First-principles data

La₄Os₄AlGa [C2] / r2SCAN / average DOS within approximately ±0.2 eV of the Fermi level: 0.787 states/eV per atom
Cr₂MoTe₆ [C2/m], in the unit cell of V₂MoTe₆ / r²SCAN+rVV10 (remark: doubtful) / average DOS within approximately ±0.2 eV of the Fermi level: 0.433 states/eV per atom / spin polarisation near the Fermi level: -18.92 % / largest local spin magnetic moment μ_spin: 2.870 μ_B
WCu₃ [Fm3̄m], (001) in-plane biaxial strain of -1.2% / r²SCAN-L (remark: doubtful: the average over energy may be far from the value at the Fermi level itself, and can even change the other way) / average DOS within approximately ±0.2 eV of the Fermi level: 0.605 states/eV per atom
CdAl₂C [P6₃/mmc], in the unit cell of GaAl₂C / HSE06 / average DOS within approximately ±0.2 eV of the Fermi level: 0.236 states/eV per atom
MnHgSSe [P3m1] / PBEsol (remark: not the ground state) / average DOS within approximately ±0.2 eV of the Fermi level: 0.077 states/eV per atom / spin polarisation near the Fermi level: 36.68 % / largest local spin magnetic moment μ_spin: 4.250 μ_B
CaCu2Al [R-3m] / HSE06 / average DOS within approximately ±0.2 eV of the Fermi level: 0.344 states/eV per atom / average vF: 9.074 10⁵ m/s / isotropic shear modulus μ (Hill approximation): 32.43 GPa / Young's modulus E in the Hill approximation: 81.36 GPa / elastic modulus C11: 147.6 GPa / elastic modulus C12: 45.68 GPa
Ag₂B [P6₃/mmc] / PBEsol / average DOS within approximately ±0.2 eV of the Fermi level: 0.350 states/eV per atom / isotropic shear modulus μ (Hill approximation): 38.20 GPa / Young's modulus E in the Hill approximation: 104.2 GPa / elastic modulus C11: 154.9 GPa / elastic modulus C12: 97.75 GPa / elastic modulus C13: 119.2 GPa
Hf₄Ru₃Zn [P4/mmm] / OFR2 / average DOS within approximately ±0.2 eV of the Fermi level: 0.252 states/eV per atom
CoCN₂ [P6₃/mmc] / r²SCAN+rVV10 / average DOS within approximately ±0.2 eV of the Fermi level: 0.334 states/eV per atom
Zn6NAsBi2 [Fm-3m] / SCAN / average DOS within approximately ±0.2 eV of the Fermi level: 0.370 states/eV per atom
SrAuAs [P6̄m2] / LDA / average DOS within approximately ±0.2 eV of the Fermi level: 0.252 states/eV per atom / average vF: 3.935 10⁵ m/s
TiNiGe [P6̄2m], (101̄0) in-plane biaxial strain of +1.6% / HSE06 / average DOS within approximately ±0.2 eV of the Fermi level: 0.313 states/eV per atom
ScCr₂Ge₂ [I4/mmm], (001) in-plane biaxial strain of -1% / SOGGA / average DOS within approximately ±0.2 eV of the Fermi level: 0.525 states/eV per atom / largest local spin magnetic moment μ_spin: 1.858 μ_B / strain energy per atom: 2.120 meV/atom / half-trace of the in-plane stress tensor (compression negative): -1.865 GPa
V₂Re₇ [P3̄m1] / BLYP / average DOS within approximately ±0.2 eV of the Fermi level: 0.894 states/eV per atom
TaNi₆Si [P4/mmm] / LAK / average DOS within approximately ±0.2 eV of the Fermi level: 0.468 states/eV per atom
rock-salt CdTe [Fm3̄m], (110) in-plane biaxial strain of +1.5% / r2SCAN / average DOS within approximately ±0.2 eV of the Fermi level: 0.411 states/eV per atom / average vF: 4.983 10⁵ m/s / strain energy per atom: 2.725 meV/atom / half-trace of the in-plane stress tensor (compression negative): 1.192 GPa
V₃Au [Pm3̄m] / r2SCAN / average DOS within approximately ±0.2 eV of the Fermi level: 1.622 states/eV per atom / average vF: 2.686 10⁵ m/s
IrAu5 [C2/m] / r2SCAN / average DOS within approximately ±0.2 eV of the Fermi level: 0.423 states/eV per atom / spin polarisation near the Fermi level: -10.39 % / largest local spin magnetic moment μ_spin: 0.656 μ_B
W₄Ru₃Ir [Fmm2] / r2SCAN / average DOS within approximately ±0.2 eV of the Fermi level: 0.924 states/eV per atom
Mg₂Sc₂Pt₃ [R3̄m], (0001) in-plane biaxial strain of +3% / TPSS / average DOS within approximately ±0.2 eV of the Fermi level: 0.572 states/eV per atom
LaZn₄Ga₂ [Cmmm], under 5 GPa / MS1 / average DOS within approximately ±0.2 eV of the Fermi level: 0.288 states/eV per atom
Ba₂CuPd₃Zn₄ [C222], +2% strain along [100], no Poisson relaxation / SG4 / average DOS within approximately ±0.2 eV of the Fermi level: 0.456 states/eV per atom
Co₂WAl₂ [I4/mmm] / PBEsol+SOC / average DOS within approximately ±0.2 eV of the Fermi level: 1.425 states/eV per atom / largest local spin magnetic moment μ_spin: 0.734 μ_B / magnitude of the largest atomic orbital magnetic moment: 0.046 μ_B
Y₄Co₃Zn [Pmm2], (010) in-plane biaxial strain of -0.5% / PBEsol / average DOS within approximately ±0.2 eV of the Fermi level: 1.057 states/eV per atom / spin polarisation near the Fermi level: -22.85 % / largest local spin magnetic moment μ_spin: 0.745 μ_B / strain energy per atom: 0.271 meV/atom / half-trace of the in-plane stress tensor (compression negative): -0.341 GPa
Ga5As2Bi3 [I-4m2], on the lattice of Ga5As2Sb3 / r²SCAN-L / average DOS within approximately ±0.2 eV of the Fermi level: 0.034 states/eV per atom
bcc Fe, (110) in-plane biaxial strain of +3% / PBEsol+SOC / average DOS within approximately ±0.2 eV of the Fermi level: 0.933 states/eV per atom / largest local spin magnetic moment μ_spin: 2.169 μ_B / magnitude of the largest atomic orbital magnetic moment: 0.047 μ_B; vs expt.: unstrained Fe (Im-3m): ordered moment = 2.2 μB (for Fe, polarized neutron diffraction)
CoPtPd₂Si₅ [P3m1], +1.5% axial strain in the [0001] direction / r²SCAN+SOC / average DOS within approximately ±0.2 eV of the Fermi level: 0.346 states/eV per atom / strain energy per atom: 1.210 meV/atom / uniaxial stress (tension positive): 1.728 GPa
IrPtNi₃Al₅ [P4mm], (001) in-plane biaxial strain of +1.2% / r2SCAN / average DOS within approximately ±0.2 eV of the Fermi level: 0.334 states/eV per atom / strain energy per atom: 2.152 meV/atom / half-trace of the in-plane stress tensor (compression negative): 2.374 GPa
VZnCd2Al3 [C2/m] / r2SCAN / average DOS within approximately ±0.2 eV of the Fermi level: 0.304 states/eV per atom
CaAg₂Ge₂ [I4/mmm], under biaxial strain of +4.5% in the (001) plane, other dimensions fixed / TM / average DOS within approximately ±0.2 eV of the Fermi level: 0.315 states/eV per atom / strain energy per atom: 37.93 meV/atom / half-trace of the in-plane stress tensor (compression negative): 6.033 GPa
HfZn [P4/nmm] / HSE06 / average DOS within approximately ±0.2 eV of the Fermi level: 0.418 states/eV per atom / average vF: 5.866 10⁵ m/s
Nb5Cu3 [P4/mmm] / AM05 / average DOS within approximately ±0.2 eV of the Fermi level: 0.867 states/eV per atom